First-principles data

We ran r2SCAN+rVV10 on rescaled r2SCAN geometries on O at an interstitial site in titanium carbosilicide (#194) (O kicks out one C and occupies its site, H2O and H2 partial pressures of 1 bar each, neglecting compound formation) (remark: not checked against measurements; the lowest interstitial has a host atom off its site, which may take a high barrier to reach; beyond the dilute limit, so only a formal value) and found that its log10 of the equilibrium concentration of dissolved O in atoms per host atom at 100 °C is 5.1, its log10 of the equilibrium concentration of dissolved O in atoms per host atom at 400 °C is 2.0 and its log10 of the equilibrium concentration of dissolved O in atoms per host atom at 800 °C is 0.7.